{"formula": "Cd4S2TeSe", "sg": "Amm2, no. 38", "xc": "PBE0@PBE", "calculated VBM–CBM gap [eV]": 1.7}
{"formula": "Nb2Ba4O9", "sg": "P63/m, no. 176", "xc": "PBE0", "calculated lowest direct bandgap [eV]": 5.948}
{"formula": "NaBr2F", "sg": "P4/mmm, no. 123", "xc": "DFT-LDA", "formation energy [eV/atom]": -1.5}
{"formula": "HfZrGe2O8", "sg": "I-4m2", "xc": "DFT (PBEsol)", "θD from elastic constants [K]": 540.1}
{"formula": "WTiC", "sg": "P3m1, no. 156", "xc": "SevenNet-l3i5 (machine-learned potential)", "remark": "without LO-TO splitting", "highest phonon wavenumber at q = 0 (without LO–TO splitting) [1/cm]": 561}
{"formula": "Nb3TaN4", "sg": "P-6m2, no. 187", "case": "under uniaxial strain of -1.5% in the [0001] direction", "xc": "DFT (PBEsol)", "average transverse strain [%]": 0.276}
{"formula": "AlB2-type tantalum diboride", "sg": "P6/mmm, no. 191", "case": "biaxial ε∥ = +1.5%, (0001) plane", "xc": "DFT (PBEsol)", "remark": "without LO-TO splitting", "highest phonon wavenumber at q = 0 (without LO–TO splitting) [1/cm]": 765}
{"formula": "alpha-cristobalite SiO2", "sg": "P41212", "experiment": "formation enthalpy -909.5 kJ/mol (α-cristobalite, 298 K)", "xc": "DFT (PBE)", "formation energy [eV/atom]": -2.6}